Calculated properties

compound  system  theory  remark  log10 of the net rate per site in s⁻¹, ignoring competing reactions (150 °C)  log10 of the net rate per site in s⁻¹, ignoring competing reactions (250 °C)  log10 of the net rate per site in s⁻¹, ignoring competing reactions (350 °C)  log10 of the net rate per site in s⁻¹, ignoring competing reactions (450 °C)
(2×1)-reconstructed Si(100) with each dimer capped by one OH and one H (OH groups all on the same side of the row)  reaction MoO2Cl2 → MoOCl2(H)* + O* (in which the surface's Si-Si bond parts, with what it took from the surface in brackets), 1.18 nm² periodic slab, gas held at 10 Pa  transition-state theory on HSE06-D3(BJ)//r2SCAN+rVV10  r2SCAN+rVV10 missed its lab check on sticking probabilities; other bonds change too; with estimated vibrations  -2.2  -2.1  -1.9  -1.8